| Formula | Space group | Case | Method | Remark | Result |
|---|---|---|---|---|---|
| V5Al4(110) surface | I4/mmm | 18.4-Å-thick slab | PET-OMat-S (machine-learned potential) | - | specific surface energy 1.6 J m-2 |
| Sr2Zr3O8 | C2/m | (110) surface, 16.9 Å film | HSE | - | calculated band gap E_g 5.3 eV |
| Ba2IrCuS4O2 | C2/m | - | GGA-PBEsol | - | calculated band gap E_g 0.0 eV |
| LiAgHgSiSe4 | Pc | - | WC | doubtful: it includes the strain energy of another functional's geometry | mixing energy relative to Li2HgSiSe4 and Ag2HgSiSe4 in the Pmn21 structure -1.605 meV per atom |
| Pt (platinum) | Fm-3m | silicon on a lattice site, 1-in-27 replacement | r²SCAN+SOC | doubtful | substitution energy -1.1 eV |
| YClBr2 | C2/m | - | HSE06+D3(BJ) | - | calculated band gap E_g 5.1 eV |
| Ba2CaUO6(010) surface | P21/c | 9.1-Å-thick slab | r²SCAN | - | EA 3.3 eV |
| Fe2HfF8(110) surface | I-42m | 10.4-Å-thick slab | PBEsol+DMFT | - | maximum long-time d-shell magnetic moment in the paramagnetic phase 3.930 μ_B; maximum instantaneous local moment of a d shell 3.939 μ_B |
| BaBi2Al2O7 | R32 | Ge substituting for Bi, 1 in 8 | r²SCAN | - | cell spin magnetic moment 1 μ_B; maximum local spin moment 0.120 μ_B |
| double perovskite MgLa2ZrO6 | - | scandium on the zirconium site, 1-in-4 replacement | RS-DDH | doubtful: the k-mesh, or the interpolation on it, may be too coarse | calculated largest eigenvalue gap in the neighborhood of the Fermi level 5.607 eV; calculated ε(lowest unoccupied) − ε(highest occupied) 0.782 eV |
| SrAgIn2 | Cmcm | neutral indium vacancy, supercell of 32 atoms | r²SCAN+SOC | - | electronic DOS in a window of about ±0.4 eV centered on the Fermi energy 0.388 states/eV per atom |
| RhCu4Al5 | P4/m | - | vdW-DF-C09 | - | electronic DOS in a window of about ±0.2 eV centered on the Fermi energy 0.236 states/eV per atom |
| AlCl3 (aluminum chloride) | - | tin on the aluminum site in a sheet, 1-in-8 replacement | HISS | - | calculated largest eigenvalue gap in the neighborhood of the Fermi level 3.467 eV; calculated ε(lowest unoccupied) − ε(highest occupied) 1.341 eV; cell spin magnetic moment 1 μ_B; maximum local spin moment 0.330 μ_B |
| Nb2WGe2 | P4/mbm | - | revTPSS | doubtful: it includes the strain energy of another functional's geometry | E_f -0.3 eV/atom |
| OsO2Cl2 | - | two-dimensional (2D) nanosheet | GGA-PBEsol | - | lattice constant a 3.694 Å; distance between the outermost atomic planes 4.627 Å |
| Cs2PtCl2Br2 | Pmm2 | oxygen on the bromine site, 1-in-8 replacement | PBEsol+SOC | doubtful: the moment doesn't fit the electron count, so bands are partly filled on this k-mesh | cell spin magnetic moment 0.629 μ_B; maximum local spin moment 0.265 μ_B; maximum on-site orbital magnetic moment (absolute value) 0.091 μ_B |
| SrSbO2Cl(110) surface | P21/m | 10.5-Å-thick slab | MACE-MPA-0 (machine-learned potential) | - | specific surface energy 0.3 J m-2 |
| Cs2ThI6(0001) surface | P-3m1 | 20.5-Å-thick slab | r²SCAN+D4 | - | calculated lowest direct band-gap energy E_dir 3.473 eV |
| TaNb2W2Mo | Amm2 | (010) surface, 6.8 Å film | HSE | - | WF 4.8 eV |
| CrFeSb4 | P2/m | (110) surface, 5.5 Å film | PET-OMat-S (machine-learned potential) | - | specific surface energy 0.4 J m-2 |
| Ti10CuSb5 | C2 | neutral antisite copper on the titanium sublattice (6-fold site), supercell of 32 atoms | r²SCAN | - | mean radial shift ⟨Δr⟩ of the defect's first neighbours (negative if inward) -0.024 Å; displacement d_max of the most displaced host atom 0.074 Å |
| Ti2Ru | I4/mmm | Mo substituting for Ti, 1 in 18 | LDA | - | electronic DOS in a window of about ±0.4 eV centered on the Fermi energy 0.889 states/eV per atom |
| Pb2Bi2AsPO10 | P1 | - | MACE-MPA-0 (machine-learned potential) | - | Hill-averaged shear modulus G_H 22.53 GPa; E_Hill 55.83 GPa; largest normal-mode wavenumber at the simulation cell's Brillouin-zone center 938.9 1/cm; mixing energy relative to PbBiPO5 and PbBiAsO5 in the P-1 structure 1.771 meV per atom; Poisson's ratio ν_H in the Hill approximation 0.239; longitudinal wave velocity of the polycrystalline aggregate 3.095 km s⁻¹ |
| In2AlGaS4 | C2 | - | WC | - | E_f -0.7 eV/atom |